Computed values

Within r²SCAN, Ti2Rh9Cu (P4/mmm) is found to have an absorptive part of the interband relative permittivity at 3 eV of 25 and an absorptive part of the interband relative permittivity at 5 eV of 6.5.
Within r²SCAN, YNi2Sn (Fm-3m) is found to have an absorptive part of the interband relative permittivity at 3 eV of 9.0 and an absorptive part of the interband relative permittivity at 5 eV of 13.
Mg4Au3Ge (P4/mmm) was studied in r²SCAN, where its absorptive part of the interband relative permittivity at 3 eV equals 3.2 and its absorptive part of the interband relative permittivity at 5 eV equals 3.1.
Within r²SCAN, trigonal dititanium carbide (R-3m) is found to have an absorptive part of the interband relative permittivity at 3 eV of 11 and an absorptive part of the interband relative permittivity at 5 eV of 11.